Computed values

At the LDA level, Cr4N (Cmmm, orthorhombic) shows a formation energy of -0.29 eV/atom.
According to HSE06, Pb4SSe2Te (R3m, rhombohedral) has a formation energy of -0.55 eV/atom.
At the SCAN level, Cu4InZr (F-43m, cubic) (remark: doubtful: it includes the strain energy of another functional's geometry) shows a formation energy of -0.19 eV/atom.
According to LDA, PdTiZn2 (Pmmn, orthorhombic) (remark: doubtful: it includes the strain energy of another functional's geometry) has a formation energy of -0.42 eV/atom.
According to r2SCAN, InNiSn (Ima2, orthorhombic) has a formation energy of -0.10 eV/atom.
According to r2SCAN+SOC, CGeV2 (R3m, rhombohedral) has a formation energy of -0.53 eV/atom.
At the PET-OMAD-S (machine-learned potential) level, AsP7Sr5 (Cm, monoclinic) shows a formation energy of -0.90 eV/atom.
At the r2SCAN level, GeLuS (P4/nmm, tetragonal) shows a formation energy of -1.45 eV/atom.
At the r2SCAN level, Rh3Sn (I4/mmm, tetragonal) shows a formation energy of -0.26 eV/atom.
At the PET-OMat-S (machine-learned potential) level, Zn4SSe2Te (R3m) shows a formation energy of -0.64 eV/atom.
According to PBEsol, Lu2Ga (I4/mmm) has a formation energy of -0.39 eV/atom.
At the LDA level, Pb3SnS4 (P4/mmm) shows a formation energy of -0.59 eV/atom.
According to LDA, SnTe4Ti (P222_1, orthorhombic) (remark: doubtful: it includes the strain energy of another functional's geometry) has a formation energy of -0.30 eV/atom.
At the r2SCAN level, ZrTaHf2 (Fm-3m) shows a formation energy of 0.20 eV/atom.
According to N12, Cd2HgSSe2 (P3m1, trigonal) has a formation energy of -0.40 eV/atom.
At the vdW-DF2 level, Mg5CdS3Se3 (Pmm2) shows a formation energy of -1.31 eV/atom.
At the r2SCAN+D3(BJ) level, Al3PdTi2 (R-3m, rhombohedral) shows a formation energy of -0.62 eV/atom.
At the r2SCAN+D3(BJ) level, AlAuS2 (I-42d, tetragonal) shows a formation energy of -0.75 eV/atom.
According to TM, MgRh2In (Fm-3m) has a formation energy of -0.55 eV/atom.
At the r2SCAN level, SrMgAg (P4/nmm) shows a formation energy of -0.22 eV/atom.
At the r2SCAN level, AlIn3N7Sc3 (R3m, rhombohedral) shows a formation energy of -1.04 eV/atom.
According to PBEsol, LuSb2Te2Y3 (Cm, monoclinic) has a formation energy of -1.28 eV/atom.
At the LAK level, Cd4OSe3 (P-43m, cubic) shows a formation energy of -0.89 eV/atom.
At the PBEsol level, AlIn3P3Sb (Pm, monoclinic) shows a formation energy of -0.20 eV/atom.